Computed values

With r²SCAN+rVV10, we obtain for polar orthorhombic (Pca21) Hf₀.₅Zr₀.₅O₂ with Ba on 6.25% of the cation sites and Ta on 12.5% of the cation sites (mechanically free, single SQS configuration Hf₁₃Zr₁₃Ta₄Ba₂O₆₄, uniform polarization flip, spacer layers turn polar and polar layers turn into spacers) (remark: not checked against measurements; another path to the same state is lower) a switching barrier of 63.9 meV per formula unit.